Simulation summary

Q: What does PBE+D3(BJ) give for a 2D sheet of LiBiCl2Br2 (Cmmm) (3-layer slab)?
A: The cleaving energy is 0.25 J m-2.

Q: What does CHGNet 0.3.0 (machine-learned potential) give for MoNbO4 (P-42_1m) (remark: doubtful: it relaxed to a cell whose proportions differ from the given one's by over 8%)?
A: The B0 is 172 GPa.